{"compound": "ordered Ga0.5Al0.5P(11-20) surface", "space_group": "P3m1", "system": "9.6 Å thick layer", "method": "PET-OMAD-S+D3(BJ) (machine-learned potential)", "surface formation energy [J m⁻²]": 1.16}
{"compound": "AuIn2(110) surface", "space_group": "Fm-3m", "system": "11.8 Å thick layer", "method": "PET-OMAD-S (machine-learned potential)", "surface formation energy [J m⁻²]": 0.70}
{"compound": "rock-salt titanium nitride(110) surface", "system": "7.5 Å thick layer", "method": "PBEsol", "remark": "doubtful: it includes the strain energy of another functional's geometry", "surface formation energy [J m⁻²]": 2.99}
{"compound": "HfO4V(010) surface", "space_group": "Pc", "system": "9.9 Å thick layer", "method": "PET-OMat-S (machine-learned potential)", "surface formation energy [J m⁻²]": 1.36}
{"compound": "As2In3P(010) surface", "space_group": "Imm2", "system": "12.8 Å thick layer", "method": "optB88-vdW", "remark": "doubtful: it includes the strain energy of another functional's geometry", "surface formation energy [J m⁻²]": 0.60}
{"compound": "Fe3Ni4(001) surface", "space_group": "C2/m", "system": "5.8 Å thick layer", "method": "SevenNet-0 (machine-learned potential)", "surface formation energy [J m⁻²]": 1.52}
{"compound": "NbSi4Ti(010) surface", "space_group": "Amm2", "system": "3.5 Å thick layer", "method": "PBE", "remark": "doubtful: it includes the strain energy of another functional's geometry", "surface formation energy [J m⁻²]": 2.04}
{"compound": "Cu2Sb-type manganese aluminum germanide(001) surface", "space_group": "P4/nmm", "system": "11.7 Å thick layer", "method": "PET-OMat-S (machine-learned potential)", "surface formation energy [J m⁻²]": 1.11}
{"compound": "PtSi2Zr(010) surface", "space_group": "Pmn21", "system": "11.5 Å thick layer", "method": "optB86b-vdW", "remark": "doubtful: it includes the strain energy of another functional's geometry", "surface formation energy [J m⁻²]": 2.03}
{"compound": "BaPSe3(010) surface", "space_group": "P21/c", "system": "4.1 Å thick layer", "method": "PW91", "remark": "doubtful: it includes the strain energy of another functional's geometry", "surface formation energy [J m⁻²]": 0.37}
{"compound": "chromium diantimonide (CrSb2)", "space_group": "Pnnm", "system": "(010) face, 13.8 Å thick layer", "method": "PBE", "remark": "not the ground state", "surface formation energy [J m⁻²]": 0.78}
{"compound": "ordered TiSe0.5S0.5(100) surface", "space_group": "Imm2", "system": "8.2 Å thick layer", "method": "PET-MAD-S 1.6 (machine-learned potential)", "surface formation energy [J m⁻²]": 1.40}
{"compound": "MgHg2", "space_group": "I4/mmm", "system": "(110) surface, 8.3 Å film", "method": "PBE", "surface formation energy [J m⁻²]": 0.28}
{"compound": "Ge2NbTi(010) surface", "space_group": "Cmmm", "system": "9.4 Å thick layer", "method": "PW91", "remark": "doubtful: it includes the strain energy of another functional's geometry", "surface formation energy [J m⁻²]": 0.95}
{"compound": "KS2Ti(11-20) surface", "space_group": "R-3m", "system": "3.7 Å thick layer", "method": "SevenNet-l3i5 (machine-learned potential)", "surface formation energy [J m⁻²]": 0.16}
{"compound": "W4Mo", "space_group": "Fmmm", "system": "(010) surface, 6.7 Å film", "method": "PBEsol", "surface formation energy [J m⁻²]": 3.59}
{"compound": "MoSi6W2(100) surface", "space_group": "C2/m", "system": "3.9 Å thick layer", "method": "CHGNet 0.3.0 (machine-learned potential)", "surface formation energy [J m⁻²]": 0.79}
{"compound": "LuHf2Zr", "space_group": "P-6m2", "system": "(11-20) surface, 9.7 Å film", "method": "MACE-MPA-0 (machine-learned potential)", "surface formation energy [J m⁻²]": 1.43}
{"compound": "AuKS(100) surface", "space_group": "Cmcm", "system": "6.3 Å thick layer", "method": "PET-OMAD-S (machine-learned potential)", "surface formation energy [J m⁻²]": 0.16}
{"compound": "CGa2S(11-20) surface", "space_group": "R3m", "system": "10.5 Å thick layer", "method": "r2SCAN", "remark": "doubtful: it includes the strain energy of another functional's geometry", "surface formation energy [J m⁻²]": 1.10}
{"compound": "ordered Sc0.8Ga0.2N(110) surface", "space_group": "C2/m", "system": "11.9 Å thick layer", "method": "PBE", "remark": "doubtful: it includes the strain energy of another functional's geometry", "surface formation energy [J m⁻²]": 2.51}
{"compound": "SrCu4As2", "space_group": "R-3m", "system": "(10-10) surface, 6.1 Å film", "method": "r2SCAN", "remark": "doubtful: it includes the strain energy of another functional's geometry", "surface formation energy [J m⁻²]": 0.94}
{"compound": "MgPb3(11-20) surface", "space_group": "P-6m2", "system": "3.5 Å thick layer", "method": "PBE", "surface formation energy [J m⁻²]": 0.42}
{"compound": "LaNiSi(100) surface", "space_group": "I41md", "system": "10.5 Å thick layer", "method": "RPBE", "remark": "doubtful: it includes the strain energy of another functional's geometry", "surface formation energy [J m⁻²]": 1.16}
{"compound": "dhcp aluminum(0001) surface", "system": "4.7 Å thick layer", "observed": "Al (Fm-3m): mean surface energy 1.14 J/m² (in ultra high vacuum or helium)", "method": "PBEsol", "surface formation energy [J m⁻²]": 0.89}
{"compound": "silver gallium telluride (AgGaTe2)", "space_group": "I-42d", "system": "(110) face, 8.9 Å thick layer", "method": "PBEsol", "surface formation energy [J m⁻²]": 0.31}
{"compound": "rock-salt cesium chloride(001) surface", "system": "14.2 Å thick layer", "method": "r2SCAN", "surface formation energy [J m⁻²]": 0.11}
{"compound": "As2Pd2Sr(100) surface", "space_group": "P4/nmm", "system": "4.5 Å thick layer", "method": "PET-OMAD-S (machine-learned potential)", "surface formation energy [J m⁻²]": 0.70}
{"compound": "hcp silver(11-20) surface", "system": "8.6 Å thick layer", "observed": "Ag (Fm-3m): mean surface energy 1.13 J/m² (solid-vapor)", "method": "EAM (force field)", "surface formation energy [J m⁻²]": 1.01}
{"compound": "Sn3Y(111) surface", "space_group": "Pm-3m", "system": "10.6 Å thick layer", "method": "LDA", "surface formation energy [J m⁻²]": 0.59}
{"compound": "PdRuSi2(001) surface", "space_group": "P21", "system": "9.4 Å thick layer", "method": "optB86b-vdW", "remark": "doubtful: it includes the strain energy of another functional's geometry", "surface formation energy [J m⁻²]": 2.04}
{"compound": "GeSb2SnTe5(010) surface", "space_group": "Cm", "system": "12.4 Å thick layer", "method": "r2SCAN", "surface formation energy [J m⁻²]": 0.13}